Crystal  Symmetry  System  Method  Result
ordered Ge₀.₇₅Si₀.₂₅  P4̄m2, tetragonal  -  LAK  average volume per atom 23.2 Å³/atom
Ti₆Co₃Al₇  Pmm2, orthorhombic  [100], [010] shear strain component = +3.6%  GGA-PBE  density of states within about 0.4 eV of the Fermi energy 0.916 states/eV per atom; spin polarisation near the Fermi level 1.39 %; maximum site-projected spin moment 0.325 μ_B; strain energy per atom 6.067 meV/atom; shear stress 3.650 GPa